First-principles data

Formula; Symmetry; Case; expt.; Functional; Remark; Result
PtPdAl2; Fm-3m; -; -; DFT-r2SCAN; -; electrons' mean free path at 300 K 11.78 nm
Hf3Si2; P4/mbm; -; -; revTPSS; -; density of states within about 0.2 eV of the Fermi level 0.708 states/eV per atom
Cu3AsSe3S; R3m; -; -; PET-MAD-S 1.6 (machine-learned potential); without LO-TO splitting; top optical phonon 294 cm⁻¹
YAgSSe; Cmm2; -; -; DFT-r2SCAN; -; "lowest optical phonon at the zone centre (negative if imaginary) 34.59 cm⁻¹; mean electronic relative permittivity 7.456; long-wavelength refractive index (mean over directions) 2.731"
MgCd3Te2S2; Fmm2; -; -; r2SCAN+rVV10+SOC; -; volume 29.0 Å³ per atom
Zn3SSe2; P3m1; -; -; DFT (LDA); -; theoretical smallest direct gap 1.366 eV
InCdBiBr5Cl; P1; -; -; PET-OMAD-S (machine-learned potential); -; bulk modulus 17 GPa
BaInGa3; I-4m2; +2% biaxial strain in the (001) plane; -; PET-MAD-S 1.6 (machine-learned potential); without LO-TO splitting; top optical phonon 201 cm⁻¹
InGa2AlP4; I-42m; -; -; DFT-PBEsol; -; energy of formation -0.39 eV per atom
Zn5Cu4; I4/mmm; at 12 GPa; -; SevenNet-l3i5 (machine-learned potential); doubtful: it relaxed to a cell whose proportions differ from the given one's by over 8%; lowest optical phonon at the zone centre (negative if imaginary) 129.8 cm⁻¹
La4N2Te3; C2/c; -; -; DFT-HSE06; -; "density 6.168 g/cm³; mean distance to the nearest neighbour 2.652 Å; lattice constant a 14.08 Å; lattice constant b 10.74 Å; lattice constant c 6.892 Å; β of the conventional cell 92.16 °"
Ba4NiZn; P4/mmm; -; -; PET-OMat-S (machine-learned potential); -; lowest optical phonon at the zone centre (negative if imaginary) 18.05 cm⁻¹
Cd3HgSTe3; P3m1; -; -; DFT-PBEsol; -; "lowest optical phonon at the zone centre (negative if imaginary) 19.86 cm⁻¹; mean lattice thermal conductivity at 300 K 1.562 W/(m K); lattice thermal conductivity across the c axis at 300 K 1.721 W/(m K); lattice thermal conductivity along the c axis at 300 K 1.244 W/(m K); mean lattice thermal conductivity at 300 K with a single isotope of each element 1.573 W/(m K)"
ilmenite nickel titanate; -; +3% uniaxial strain along [1-100]; unstrained NiTiO3 (ilmenite, R-3): ordered moment = 2.25 μB (for Ni); DFT (LDA); not the ground state; largest spin moment on one atom 1.497 μB
CrCo2Zn; Fm-3m; -; -; DFT-PBEsol; -; net moment 0.52 μB per atom
Mo3S4SeTe; Cm; at 6 GPa; -; r2SCAN+D3(BJ); -; "lattice constant a 12.24 Å; lattice constant b 3.204 Å; lattice constant c 9.589 Å; density 6.431 g/cm³; mean distance to the nearest neighbour 2.424 Å; shortest distance from Mo to its first shell of neighbours 2.370 Å"
SnBi2Te4; R-3m; -; formation enthalpy = -170.5 kJ/mol (298 K, EMF); optB88-vdW; doubtful: it includes the strain energy of another functional's geometry; energy of formation -0.25 eV per atom
ordered Sc0.5Al0.5N; Cmmm; -; -; PET-OMat-S+D3(BJ) (machine-learned potential); -; volume 12.8 Å³ per atom
aluminum tetraoxycarbide; Cmc21; +1% biaxial strain in the (001) plane, other dimensions held; -; DFT-r2SCAN; without LO-TO splitting; top optical phonon 900 cm⁻¹
BaLaNi2Ru2Ge4; C222; -; -; DFT-HSE06; -; density of states within about 0.2 eV of the Fermi level 0.371 states/eV per atom
Cd7Se3Te4; R3m; -; -; DFT-HSE06; -; theoretical band gap 1.00 eV
KSr2InBr6; R3; -; -; r2SCAN+SOC; -; volume 38.9 Å³ per atom
Ta4W3; P6/mmm; -; -; DFT-r2SCAN; -; theoretical band gap 0.00 eV
TaNiCuZn; F-43m; -; -; PET-OMat-S (machine-learned potential); -; volume 13.5 Å³ per atom